{"compound": "(0001) rhombohedral Mg4PdZn2 surface", "space_group": "#166", "system": "t_film = 7.2 Å", "method": "DFT (r2SCAN)", "vacuum work function [eV]": 3.44}
{"compound": "(10-10) rhombohedral Sc4PdNi2Zn surface", "space_group": "#166", "system": "t_film = 6.5 Å", "method": "HSEsol", "vacuum work function [eV]": 3.43}
{"compound": "(010) orthorhombic W3CrB4 surface", "space_group": "#44", "system": "t_film = 7.7 Å", "method": "hybrid DFT (HSE06)", "remark": "doubtful", "vacuum work function [eV]": 4.64}
{"compound": "(10-10) hexagonal Ti6CoS2 surface", "space_group": "#189", "system": "t_film = 5.8 Å", "method": "hybrid DFT (HSE06)", "vacuum work function [eV]": 3.88}